- Si(111)(2×2) + 11.7 I/nm², adsorbed on the bare adatom–rest-atom surface, reaction HI(g) → I(surface) + 1/2 H2(g), 1.53 nm² cell: rev-vdW-DF2//r²SCAN+rVV10 (remark: r2SCAN+rVV10 missed its lab check on metals; a rebuilt layer, which a real surface needn't reach) average reaction energy from zero to this coverage -1.07 eV
- GaN(10-10), with one OH on each top Ga and one H on each top N, after replacing 1.0 OH per nm² by F, reaction OH(surface) + 1/2 F2(g) → F(surface) + 1/2 O2(g) + 1/2 H2(g), 0.99 nm² cell: RPBE//r²SCAN+rVV10 (remark: not checked against measurements) average reaction energy from zero to this coverage -0.65 eV
- GaAs (110) surface, bare before adsorption, with 0.7 × 10¹⁴ O atoms/cm² adsorbed, reaction O(g) → O(surface), 1.35 nm² cell: HSE06//r²SCAN+rVV10 (remark: r2SCAN+rVV10 missed its lab check on metals; a rebuilt layer, which a real surface needn't reach) average reaction energy from zero to this coverage -4.21 eV
- tungsten (110) surface with a half-monolayer (2×1) oxygen overlayer in threefold hollow sites, after adsorption of 14.2 chlorine atoms per square nanometer, reaction HCl(g) → Cl(surface) + 1/2 H2(g), 1.13 nm² cell: rev-vdW-DF2//r²SCAN+rVV10 (remark: r2SCAN+rVV10 missed its lab check; a rebuilt layer, which a real surface needn't reach) average reaction energy from zero to this coverage -0.55 eV
- rearranged form of bare C54-TiSi2(001), after adsorbing 7.7 O per nm², reaction 1/2 O2(g) → O(surface), 1.57 nm² cell: rev-vdW-DF2//r²SCAN+rVV10 (remark: not checked against measurements; a rebuilt layer, which a real surface needn't reach) average reaction energy from zero to this coverage -4.06 eV, coverage-averaged reaction energy, 5.1 nm⁻² → this coverage -4.05 eV
- initially bare (110)-oriented rutile SnO2 after replacement of 7.0 × 10¹⁴ O atoms/cm² with 2 F per atom removed, reaction O(surface) + F2(g) → 2 F(surface) + 1/2 O2(g), 1.29 nm² cell: rev-vdW-DF2//r²SCAN+rVV10 (remark: not checked against measurements; a rebuilt layer, which a real surface needn't reach; sensitive to the slab's thickness) average reaction energy from zero to this coverage -4.06 eV
- Rh(111) surface carrying 1.3 adsorbed oxygen atoms per nm², with no termination before adsorption, reaction O(g) → O(surface), 0.75 nm² cell: r²SCAN+rVV10 (remark: this method missed its lab check; its electronic state is in doubt; r2SCAN+rVV10's magnetism here may be an artefact) average reaction energy from zero to this coverage -5.11 eV